{"compound": "pristine Ta(110)", "system": "F atom (in C4F2; bonded to C; F-C 1.35 Å) of reacted hexafluorobutadiene (split into 4 × F (on Ta) and C4F2 (on Ta)), adsorbed at an areal density of 0.81/nm²", "method": "r2SCAN on r2SCAN+rVV10 geometries", "remark": "other products may be lower", "ground-state partial charge on F from Bader analysis [e]": -0.67, "Bader atomic charge q(F) in the core-hole final state, hole charge counted [e]": 0.02, "adsorbate Bader electron gain in the core-hole state (overstates charge transfer)": 0.75}
{"compound": "wurtzite GaN", "system": "complex formed by F on the N site and Be on the Ga site, charge -1, atom: F with 1 Be at 1.63 Å and 1 Ga at 1.97 Å, part of the defect", "method": "DFT (r2SCAN)", "ground-state q_Bader(F) [e]": -0.90}
{"compound": "CaF2", "space_group": "Fm-3m", "system": "La on Ca's site next to a vacancy of Ca, charge -1, atom: F with 1 La at 2.30 Å and 2 Ca at 2.30 Å, 2.3 Å from the defect", "method": "DFT (r2SCAN)", "ground-state q_Bader(F) [e]": -0.81, "shift in the QTAIM atomic charge of F from its value in the defect-free crystal [e]": 0.04}
{"compound": "clean C54-TiSi2(001)", "system": "F atom (bonded to Ti of the surface) of reacted CF2 (split into CF (on Si and Ti) and F (on Ti)), adsorbed at an areal density of 0.64/nm²", "method": "r2SCAN on r2SCAN+rVV10 geometries", "remark": "the thin slab distorts; the surface is metastable, as it has a lower form; other products may be lower", "ground-state partial charge on F from Bader analysis [e]": -0.68, "Bader atomic charge q(F) in the core-hole final state, hole charge counted [e]": -0.01, "adsorbate Bader electron gain in the core-hole state (overstates charge transfer)": 0.34}
{"compound": "bare InP(110)", "system": "F atom (bonded to Mo; one of 6 alike) of intact adsorbed MoF6, coverage 0.68 per nm²", "method": "r2SCAN on r2SCAN+rVV10 geometries", "remark": "less sure, as electrons probably drifted into a level that the hole pulls down", "Bader atomic charge q(F) in the core-hole final state, hole charge counted [e]": 0.06, "adsorbate Bader electron gain in the core-hole state (overstates charge transfer)": 0.63}
{"compound": "bare hexagonal La2O3(0001)", "system": "F atom (in F5Mo; bonded to Mo, and to 2 La of the surface; F-Mo 2.07 Å, F-surface La 2.70 to 2.71 Å) of reacted MoF6 (split into F5MoO (with O from the slab, on La) and F (on La)), coverage 0.83 per nm²", "method": "r2SCAN on r2SCAN+rVV10 geometries", "remark": "other products may be lower", "ground-state partial charge on F from Bader analysis [e]": -0.77}
{"compound": "amorphous SiO2 surface at a coverage of 4.1 OH per nm²", "system": "F atom (in F2Si; bonded to Si; one of 2 alike) of the adsorbed product of the step O-H* + O-SiF3* → (O)2SiF2* + HF (earlier: SiF4 binds at O-H and loses F as HF), adsorbed at an areal density of 0.69/nm²", "method": "r2SCAN on r2SCAN+rVV10 geometries", "remark": "one small patch, and a learned potential made the glass; the surface is metastable, as it has a lower form; the product may have lower forms", "ground-state partial charge on F from Bader analysis [e]": -0.82, "Bader atomic charge q(F) in the core-hole final state, hole charge counted [e]": 0.02, "adsorbate Bader electron gain in the core-hole state (overstates charge transfer)": 0.15, "spread of initial-state F 1s binding-energy shifts over like sites (maximum minus minimum) [eV]": 0.34}
{"compound": "bare, distorted (100) surface of cubic TaN", "system": "F atom (bonded to B, and to Ta of the surface; one of 2 alike) of intact adsorbed BF3, adsorbed at an areal density of 0.65/nm²", "method": "r2SCAN on r2SCAN+rVV10 geometries", "remark": "the thin slab distorts; the surface is metastable, as it has a lower form", "ground-state partial charge on F from Bader analysis [e]": -0.82, "Bader atomic charge q(F) in the core-hole final state, hole charge counted [e]": -0.06, "adsorbate Bader electron gain in the core-hole state (overstates charge transfer)": 0.27}
{"compound": "cubic Y2O3", "space_group": "Ia-3", "system": "complex formed by F on the O site and Al on the Y site, charge +1, on the Y site with 6 O at 2.25 to 2.33 Å, atom: F with 3 Y at 2.25 to 2.31 Å, 3 O at 2.77 to 2.86 Å and 1 Al at 2.91 Å, part of the defect", "method": "DFT (r2SCAN)", "ground-state q_Bader(F) [e]": -0.85}
{"compound": "added fluorine atom in amorphous Ti35Si22N43", "system": "in one cell, at the most stable site, with nearby atoms Si 1.70, Ti 2.28, Ti 2.61, Ti 2.67 Å away", "method": "DFT (r2SCAN)", "remark": "a most stable site has a host atom moved to another place, and a lower one may have been missed; a learned potential made the glass", "Bader effective charge of F [e]": -0.90, "approximate volume change per added F atom [Å3]": 8.3, "Δr_max over all host atoms (found for N) [angstrom]": 4.65}
{"compound": "4H-SiC", "space_group": "P6_3mc", "system": "complex formed by Ga on the Si site and F on the C site, 4H polytype, charge +2, on the Si site with 4 C at 1.89 to 1.90 Å and the C site with 4 Si at 1.89 Å, atom: F with 2 Si at 1.88 to 2.06 Å and 1 Ga at 2.36 Å, part of the defect", "method": "DFT (r2SCAN)", "ground-state q_Bader(F) [e]": -0.93}
{"compound": "an extra F atom in amorphous W36Si14N50", "system": "in one cell, at the most stable site, with nearby atoms W 2.10, W 2.17, N 2.45 Å away", "method": "DFT (r2SCAN)", "remark": "a learned potential made the glass", "Bader effective charge of F [e]": -0.73, "approximate volume change per added F atom [Å3]": 4.0, "ΔM_tot upon adding one F atom [Bohr magnetons]": 0.08, "Δr_max over all host atoms (found for N) [angstrom]": 0.25}
{"compound": "α-SnO", "space_group": "P4/nmm", "system": "F on O's site next to a vacancy of Sn, charge -1, atom: F with 3 Sn at 2.27 to 2.34 Å and 4 O at 2.62 to 2.86 Å, part of the defect", "method": "DFT (r2SCAN)", "ground-state q_Bader(F) [e]": -0.81}
{"compound": "HfZrO4", "space_group": "Pc", "system": "complex formed by La on the Hf site and F on the O site, polar orthorhombic phase, Hf and Zr in alternate (001) planes, charge -2, on the O site with 2 Zr at 2.04 to 2.16 Å and 1 Hf at 2.13 Å, atom: F with 2 Zr at 2.17 Å, 1 La at 2.47 Å and 5 O at 2.57 to 2.77 Å, part of the defect", "method": "DFT (r2SCAN)", "ground-state q_Bader(F) [e]": -0.81}
{"compound": "aminated monoclinic HfO2(001) slab with 3.8 NH2 and 3.8 OH per nm², both in bridge sites", "system": "F atom (bonded to Mo, and to Hf of the surface; one of 2 alike) of intact adsorbed MoF6, adsorbed at an areal density of 0.95/nm²", "method": "r2SCAN on r2SCAN+rVV10 geometries", "remark": "the surface is metastable, as it has a lower form; at best metastable, as a reacted form is lower", "ground-state partial charge on F from Bader analysis [e]": -0.71, "Bader atomic charge q(F) in the core-hole final state, hole charge counted [e]": -0.02, "adsorbate Bader electron gain in the core-hole state (overstates charge transfer)": 0.22, "spread of initial-state F 1s binding-energy shifts over like sites (maximum minus minimum) [eV]": 0.31}
{"compound": "clean rutile-TiO2(110) slab", "system": "F atom (bonded to 2 Ti of the surface) of reacted MoF6 (split into F4MoO (with O from the slab, on O and Ti) and 2 × F (on Ti)), adsorbed at an areal density of 0.87/nm²", "method": "r2SCAN on r2SCAN+rVV10 geometries", "remark": "other products may be lower", "ground-state partial charge on F from Bader analysis [e]": -0.70, "Bader atomic charge q(F) in the core-hole final state, hole charge counted [e]": 0.00, "adsorbate Bader electron gain in the core-hole state (overstates charge transfer)": 0.20}
{"compound": "α-Ge", "system": "complex formed by F at an interstitial site and Sb on a lattice site, at the measured lattice, charge 0, atom: F with 1 Sb at 2.31 Å and 9 Ge at 2.49 to 2.92 Å, part of the defect", "method": "DFT (r2SCAN)", "ground-state q_Bader(F) [e]": -0.85}